Simulation summary

Crystal, Case, Functional, Remark, Result
freestanding (110)-oriented monoclinic HfO2 (P21/c) thin film with a thickness of 8 cation layers, after adsorption of 3 HF per 38 Å² on each of the two surfaces, r2SCAN+rVV10, not checked against measurements, "eff. coordination no., cation layer 1 from the surface, avg. of both faces 6.5; eff. coordination no., cation layer 2 from the surface, avg. of both faces 6.8; eff. coordination no., cation layer 3 from the surface, avg. of both faces 6.7; eff. coordination no., cation layer 4 from the surface, avg. of both faces 6.8"
"freestanding (101)-oriented ZrO2 thin film 6 cation layers thick, cut from the ferroelectric orthorhombic Pca2_1 phase", "polar c axis, OH⁻ groups added to the positive face and H⁺ ions to the negative face, 1 of each per 37 Å² surface cell", r2SCAN+rVV10, not checked against measurements, CN_eff (cation layer 1 from the polarization's positive face) 5.2; CN_eff (cation layer 2 from the polarization's positive face) 6.7; CN_eff (cation layer 3 from the polarization's positive face) 6.8; CN_eff (cation layer 4 from the polarization's positive face) 6.7; CN_eff (cation layer 5 from the polarization's positive face) 6.4; CN_eff (cation layer 6 from the polarization's positive face) 5.0
a free-standing (-101) film of 8 cation layers cut from monoclinic (P21/c) Hf0.5Zr0.5O2, "Hf and Zr in alternate planes, at +1.5% biaxial strain, bare", r2SCAN+rVV10, not checked against measurements, "eff. coordination no., cation layer 1 from the surface, avg. of both faces 4.8; eff. coordination no., cation layer 2 from the surface, avg. of both faces 6.7; eff. coordination no., cation layer 3 from the surface, avg. of both faces 7.0; eff. coordination no., cation layer 4 from the surface, avg. of both faces 6.7"